- calcite-type VBO3 (R-3c), at 300 K: r2SCAN+U upper cut-off frequency enclosing 50% of the integrated spectral thermal conductivity κ(ω) 152 cm^-1, upper cut-off frequency enclosing 90% of the integrated spectral thermal conductivity κ(ω) 287 cm^-1
- monoclinic lanthanum phosphate: r²SCAN frequency of the strongest IR mode 1018 cm^-1, integrated molar absorption coefficient of the strongest IR band 898 km/mol, sum of IR intensities 4770 km/mol, highest polar LO phonon frequency 1162 cm^-1
- barium magnesium orthosilicate (BaMgSiO4) (P63): r²SCAN frequency of the strongest IR mode 911 cm^-1, integrated molar absorption coefficient of the strongest IR band 1104 km/mol, sum of IR intensities 4094 km/mol, highest polar LO phonon frequency 997 cm^-1
- Ba2LaAg5S6 (C2/m): r2SCAN+SOC intrinsic Seebeck coefficient at 900 K -555 μV/K
- Ge3Sb2O9 (P63/m): r2SCAN and r2SCAN+rVV10 ε(0) 8.3
- CaFe2O4 (Pnma): r2SCAN+U rms displacement u_rms of Ca along [100] at T = 298 K 0.072 Å, rms vibrational amplitude of Ca in the b direction at 298 K 0.064 Å, Ca c-axis RMS displacement at 298 K 0.075 Å, rms displacement u_rms of Fe along [100] at T = 298 K 0.065 Å, rms vibrational amplitude of Fe in the b direction at 298 K 0.063 Å, Fe c-axis RMS displacement at 298 K 0.062 Å
- La2GeMoO8 (I-4): r²SCAN cell volume per atom 13.7 Å³ per atom
- Ca4SiP4 (P42/nmc), at 600 K: r²SCAN third-order anharmonic force in classically sampled thermal configurations as a percent of the harmonic force 26, percentage contribution of four-phonon processes to the scattering of heat-carrying phonons 9, percentage contribution of tunneling to thermal conductivity 14
- CaAgSb (Pnma): HSE06+SOC intrinsic Seebeck coefficient at 300 K 251 μV/K, intrinsic Seebeck coefficient at 600 K 97 μV/K, intrinsic Seebeck coefficient at 900 K 41 μV/K
- SrPdTeO6 (P312), at 300 K: r²SCAN κ_lat 9.9 W/(m·K), lattice thermal conductivity without isotope scattering 10 W/(m·K), lattice thermal conductivity at a grain size of 100 nm 6.7 W/(m·K), thermal diffusivity due to phonons 4.5 mm²/s, isochoric heat capacity Cv 2.18 MJ/(m³ K), mode-heat-capacity-weighted average anharmonic linewidth as a percentage of frequency 0.75
- antimony telluroiodide (SbTeI) (C2/m), electrons in the conduction band: r2SCAN+SOC (remark: The undoped crystal's own electrons and holes change the coefficient by 10 μV/K or more up to 10¹⁸ per cm³ at 900 K, and the second set's often at heavier doping and lower temperature too. Those values hang on the gap, and on giving electrons and holes the same relaxation time. r2SCAN usually makes a gap too narrow. HSE06 gives these bands a gap of 1.04 eV) thermoelectric power at 300 K and a carrier density of 1e+18 cm⁻³ -406 μV/K, thermoelectric power at 300 K and a carrier density of 1e+19 cm⁻³ -212 μV/K, thermoelectric power at 300 K and a carrier density of 1e+20 cm⁻³ -69 μV/K, thermoelectric power at 300 K and a carrier density of 1e+21 cm⁻³ -25 μV/K
- IrSbS (Pca21): r²SCAN per-axis rms displacement of Ir atoms from equilibrium at 0 K 0.026 Å, per-axis rms displacement of Sb atoms from equilibrium at 0 K 0.030 Å, per-axis rms displacement of S atoms from equilibrium at 0 K 0.043 Å
- Mg2FeO4 (Cmmm), at 600 K: r2SCAN+U median free path of the heat carriers 9.9 nm, median heat-carrier speed 4.4 km s⁻¹, median lifetime of heat-carrying phonons 2.0 ps
- ZrSi64 (P-43m): r²SCAN average on-site IFC (Zr) 272 N/m, average on-site IFC (Si) 209 N/m
- ordered In0.75Ga0.25N (Cm), electrons in the conduction band: HSE06+SOC thermoelectric power at 900 K and a carrier density of 1e+18 cm⁻³ -352 μV/K, thermoelectric power at 900 K and a carrier density of 1e+19 cm⁻³ -172 μV/K
- Ta5W3 (P4/mmm): r²SCAN tantalum phonon band centre 141 cm^-1, tungsten phonon band centre 145 cm^-1
- SrP (P-62m): r2SCAN+rVV10 pressure coefficient of the highest-frequency mode 9.7 cm-1/GPa, Grüneisen parameter of the highest-frequency mode 1.12, lowest mode Grüneisen constant from 50 cm-1 upwards 0.8, bulk modulus B 50 GPa
- KH2PO3S (Cm): r²SCAN C44 11.0 GPa, C55 15.8 GPa, C66 24.0 GPa, C15 1.5 GPa, C25 -3.3 GPa, C35 3.3 GPa
- Ag5BS4 (Pmmn): r²SCAN lattice vibrational free energy at 50 K 36 meV/atom, lattice vibrational free energy at 100 K 30 meV/atom, lattice vibrational free energy at 200 K 7 meV/atom, lattice vibrational free energy at 298 K -26 meV/atom, lattice vibrational free energy at 600 K -167 meV/atom, lattice vibrational free energy at 1000 K -413 meV/atom
- MnGeO4 (Cmmm): r2SCAN+U per-axis rms displacement of Mn atoms from equilibrium at 298 K 0.047 Å, per-axis rms displacement of Ge atoms from equilibrium at 298 K 0.050 Å, per-axis rms displacement of O atoms from equilibrium at 298 K 0.063 Å
- cuprous oxide (Cu2O) (I41/amd): r²SCAN mass-specific isochoric heat capacity at 298 K 0.448 J/(g K)
- SrCoGe2O6 (C2/c), at 600 K: r2SCAN+U lattice thermal conductivity along the a axis within a single 100 nm grain 2.2 W/(m·K), intragrain lattice thermal conductivity along b for a grain size of 100 nm 2.0 W/(m·K), grain-interior phonon thermal conductivity parallel to c at 100 nm grain size 2.5 W/(m·K)
- Aurivillius-phase strontium bismuth niobate (Cmc21), at 300 K: r²SCAN third-order anharmonic force in classically sampled thermal configurations as a percent of the harmonic force 15, percentage contribution of four-phonon processes to the scattering of heat-carrying phonons 15, percentage contribution of tunneling to thermal conductivity 53
- MnVF4 (P21/c), at 300 K: r2SCAN+U lattice thermal conductivity along the a axis within a single 100 nm grain 5.6 W/(m·K), intragrain lattice thermal conductivity along b for a grain size of 100 nm 4.7 W/(m·K), grain-interior phonon thermal conductivity parallel to c at 100 nm grain size 6.0 W/(m·K)
- CaBi2FeO6 (R3): r2SCAN+U calcium phonon band centre 240 cm^-1, bismuth phonon band centre 105 cm^-1, iron phonon band centre 231 cm^-1, oxygen phonon band centre 345 cm^-1
- TaV(PO4)3 (R3c): r2SCAN+U net magnetization 0.06 μB/atom
- Mg5Te4S (P3m1): r2SCAN+rVV10 and r2SCAN frequency of the strongest IR mode 255 cm^-1, integrated molar absorption coefficient of the strongest IR band 1231 km/mol, sum of IR intensities 2985 km/mol, highest polar LO phonon frequency 389 cm^-1
- BaSnTe2 (P21/c), at 300 K: r2SCAN+rVV10 κ_lat 0.95 W/(m·K), lattice thermal conductivity without isotope scattering 0.96 W/(m·K), lattice thermal conductivity at a grain size of 100 nm 0.85 W/(m·K), thermal diffusivity due to phonons 0.87 mm²/s, isochoric heat capacity Cv 1.09 MJ/(m³ K), mode-heat-capacity-weighted average anharmonic linewidth as a percentage of frequency 2.2
- pilsenite (Bi4Te3) (R-3m): r2SCAN+rVV10 per-axis rms displacement of Bi atoms from equilibrium at 0 K 0.038 Å, per-axis rms displacement of Te atoms from equilibrium at 0 K 0.041 Å
- CuSbAs2 (I-42d), electrons in the conduction band: r2SCAN+SOC (remark: The undoped crystal's own electrons and holes change the coefficient by 10 μV/K or more up to 10²⁰ per cm³ at 300 K, up to 10²⁰ at 600 K and up to 10²¹ at 900 K, and the second set's often at heavier doping and lower temperature too. Those values, of which some even have their sign reversed, hang on the overlap, and on giving electrons and holes the same relaxation time. r2SCAN can close a real gap. HSE06 gives these bands no gap) thermoelectric power at 900 K and a carrier density of 1e+18 cm⁻³ 0 μV/K, thermoelectric power at 900 K and a carrier density of 1e+19 cm⁻³ -2 μV/K, thermoelectric power at 900 K and a carrier density of 1e+20 cm⁻³ -17 μV/K, thermoelectric power at 900 K and a carrier density of 1e+21 cm⁻³ -77 μV/K
- BaSnSi3O9 (P-6c2), holes: r2SCAN+SOC thermoelectric power at 300 K and a carrier density of 1e+18 cm⁻³ 702 μV/K, thermoelectric power at 300 K and a carrier density of 1e+19 cm⁻³ 504 μV/K, thermoelectric power at 300 K and a carrier density of 1e+20 cm⁻³ 306 μV/K, thermoelectric power at 300 K and a carrier density of 1e+21 cm⁻³ 114 μV/K
- CuFeAlO4 (P4122), at 300 K: r2SCAN+U lattice thermal conductivity along the a axis within a single 100 nm grain 2.7 W/(m·K), intragrain lattice thermal conductivity along b for a grain size of 100 nm 2.7 W/(m·K), grain-interior phonon thermal conductivity parallel to c at 100 nm grain size 2.8 W/(m·K)